[ωB97M-V/C-PCM//B3LYP-D4] aqueous cleavage of the Si-Si bond of Si(OH)-Si across the dimer of a nine-atom cage cut from Si(100) and capped with H (a cluster model of silicon) by water, direct reaction in pure water with 3 more waters included explicitly, no intermediate adduct (remark: this method missed its lab check): G(reactant complex) − G(separated reactants) at 25 °C = 13.3 kJ/mol, ΔG‡ relative to separated reactants at 25 °C (TS1: Si–O forming, Si–Si breaking, H transfer) = 83.4 kJ/mol, G(intermediate) − G(separated reactants) at 25 °C (bond broken, new group on the center) = 69.2 kJ/mol, G(TS2, 2 H transfers) − G(separated reactants) at 25 °C = 75.3 kJ/mol, Gibbs free energy of the product complex relative to the separated reactants at 25 °C = -75.2 kJ/mol
[rev-vdW-DF2] an adlayer of MoCp on Si-terminated hexagonal MoSi2(10-11), 1.07 nm² cell: φ (coverage 0.9 nm⁻²) = 4.34 eV, Δq_Bader per adsorbate (mean, negative for electron gain) at 0.9 nm⁻² = 0.30 e, φ (coverage 1.9 nm⁻²) = 4.01 eV, Δq_Bader per adsorbate (mean, negative for electron gain) at 1.9 nm⁻² = 0.23 e, φ (coverage 2.8 nm⁻²) = 3.70 eV, Δq_Bader per adsorbate (mean, negative for electron gain) at 2.8 nm⁻² = 0.22 e